First-principles data

[transition-state theory on r2SCAN+rVV10] amorphous SiO2 with 4.1 OH per nm², reaction O-H* + Hf(MeCp)2Me(OMe) → O-Hf(MeCp)2Me* + MeOH (Hf(MeCp)2Me(OMe) = methoxo(methyl)bis(methylcyclopentadienyl)hafnium) at a full inhibitor layer of acetic acid (bound by AcOH + OH* → C2H3O2* + H2O; 3.4 per nm²), less one molecule per cell,, 1.45 nm² cell, gas at 10 Pa (remark: not checked against measurements; one patch of a glass that a learned potential made; the slab has a lower form; with estimated vibrations): log10 of the site-normalized net reaction rate in s⁻¹ at 150 °C, with competing channels neglected = -3.5, log10 of the site-normalized net reaction rate in s⁻¹ at 250 °C, with competing channels neglected = -3.6, log10 of the site-normalized net reaction rate in s⁻¹ at 350 °C, with competing channels neglected = -3.6